Calculated properties

Task: estimate the PBEsol result for Na2AgBi3ZrS8 (C2/m).
Answer: V/N 23 A^3/atom

Q: What does r2SCAN give for Sn5S6 (C2/m)?
A: The V/N is 25 A^3/atom.